First-principles data

With r2SCAN+U, we obtain for Co1 In1 O3 (#186) a maximum atomic magnetic moment μ_max of 1.78 μ_B, a magnetization of 0.00 T and a lowest energy among non-FM spin configurations, referenced to FM of -11 meV per magnetic atom.
Calculations on Ag1 Cr1 (#129) with DFT-r2SCAN yield a mass density of 8.69 g cm⁻³, a decomposition energy (negative if stable) of 31 meV/atom, a cohesive energy per atom of 3.15 eV atom⁻¹ and a total density of states (TDOS) at EF of 0.22 per eV per atom.